crystal; space group; functional; remark; top zone-centre optical mode [1/cm]
HfSe₂O₆; P2₁/c, monoclinic; PBE; without LO-TO splitting; 889